Simulation summary

When a freestanding sheet of WSeTe (space group P6_3mc) (1 ML) is calculated with PBE+D3(BJ), the mean distance to the closest neighbouring atom is 2.606 Å, the thickness excluding van der Waals radii is 3.513 Å and the lattice constant a is 3.396 Å. When a (010)-oriented PtPdSi2 surface (space group Pmc2_1) (12.2 Å thin film) is calculated with DFT (PBE), the mean distance to the closest neighbouring atom is 2.423 Å, the distance between the top and bottom atomic planes of the slab is 10.95 Å and the minimum atomic pair distance r_min is 2.392 Å. When a (0001)-oriented InGaO3 surface (space group R-3) (4.8 Å thin film) is calculated with DFT (PBE), the mean distance to the closest neighbouring atom is 2.019 Å, the distance between the top and bottom atomic planes of the slab is 3.095 Å and the minimum atomic pair distance r_min is 2.017 Å. We ran DFT (PBE) on a (001) slab of Mg2Zn (~10 Å thick ({0001} of the parent hexagonal lattice), outermost Mg replaced by Cd) and found that its mean distance to the closest neighbouring atom is 2.916 Å, its thickness excluding van der Waals radii is 7.790 Å and its shortest interatomic distance between a substituted site and the remainder of the film is 2.889 Å. When a (100)-oriented SrCdSi3 surface (space group I4mm) (4.6 Å thin film) is calculated with DFT (PBE), the mean distance to the closest neighbouring atom is 2.664 Å, the distance between the top and bottom atomic planes of the slab is 2.503 Å and the minimum atomic pair distance r_min is 2.403 Å. When a (11-20)-oriented TiNbCN surface (space group R3m) (9.2 Å thin film) is calculated with DFT (PBEsol), the mean distance to the closest neighbouring atom is 2.076 Å, the distance between the top and bottom atomic planes of the slab is 7.713 Å and the minimum atomic pair distance r_min is 1.970 Å. We ran DFT (PBE) on the (11-20) surface of Mg2SSe (space group R3m) (8.3 Å film) and found that its mean distance to the closest neighbouring atom is 2.452 Å, its distance between the top and bottom atomic planes of the slab is 6.737 Å and its minimum atomic pair distance r_min is 2.373 Å. We ran DFT (PBEsol) on a (100)-oriented FeB-type ZrSi surface (13.9 Å thin film) and found that its mean distance to the closest neighbouring atom is 2.568 Å, its distance between the top and bottom atomic planes of the slab is 12.32 Å and its minimum atomic pair distance r_min is 2.427 Å. We ran PBE+D3(BJ) on a freestanding sheet of PtS2 (space group P-3m1) (N = 5 layers) and found that its mean distance to the closest neighbouring atom is 2.394 Å, its thickness excluding van der Waals radii is 21.30 Å and its mean interlayer d-spacing is 4.712 Å. When a (110)-oriented CdTe surface (13.9 Å thin film) is calculated with DFT (PBEsol), the mean distance to the closest neighbouring atom is 2.768 Å, the distance between the top and bottom atomic planes of the slab is 11.91 Å and the minimum atomic pair distance r_min is 2.751 Å. When a freestanding sheet of TiAsCl (space group P3m1) (1 ML) is calculated with PBE+D3(BJ), the mean distance to the closest neighbouring atom is 2.509 Å, the thickness excluding van der Waals radii is 3.070 Å and the lattice constant a is 3.468 Å. When a freestanding sheet of HfZrSnSe2S4 is calculated with DFT (PBEsol), the mean distance to the closest neighbouring atom is 2.542 Å, the thickness excluding van der Waals radii is 3.136 Å, the lattice constant a is 3.659 Å, the unit-cell parameter b is 19.21 Å, the mean Se–neighbor distance (3 nearest neighbors) is 2.682 Å and the mean S–neighbor distance (3 nearest neighbors) is 2.560 Å.